DFT results

G₀W₀@r2SCAN gives CsMgScS3 (space group Cmcm) a computed band gap by G0W0 of 4.13 eV. r2SCAN+rVV10 gives TlInP2 (space group I-42d) a volume of 26.3 Å³/atom.